Computed values

tetragonal BaRh4Si4 [I4/m], substitutional Ge on the Si site, 1 in every 12 substituted / GGA-PBEsol / substitution energy E_sub: 0.6 eV
triclinic As5In6Sb [P-1], neutral In vacancy (next to 6 As), relative to the pure elements, supercell of 24 atoms / HSE (remark: doubtful: it includes the strain energy of another functional's geometry) / formation enthalpy: 1.9 eV
rhombohedral Fe6Si [R-3m] / r2SCAN+rVV10 / N(E) within ~0.4 eV of EF: 0.580 states/eV per atom / spin polarization around the Fermi energy: -35.81 % / largest atomic spin magnetic moment: 2.703 μ_B
tetragonal Si2Ta2Zr [P4/mbm], (100) surface plane, 10.3 Å thick layer / r2SCAN+D3(BJ)-ATM+SOC / N(E) within ~0.2 eV of EF: 0.650 states/eV per atom
tetragonal Co2GaSc3 [P4/mmm], neutral antisite Sc on the Ga sublattice, relative to the pure elements, supercell of 24 atoms / HSE (remark: doubtful: it includes the strain energy of another functional's geometry) / formation enthalpy: 2.9 eV
orthorhombic CdO3V [Pnma], (100) surface plane, 21.4 Å thick layer / r2SCAN+D3(BJ) / net magnetization: 0.2 μB/atom
tetragonal SbYZr [I4/mmm] / HSE / N(E) within ~0.4 eV of EF: 0.800 states/eV per atom
orthorhombic Se4SnZr [Imm2], 2D form, 1-layer-thick film / rVV10 (remark: doubtful) / E_vac − E_CBM: 4.9 eV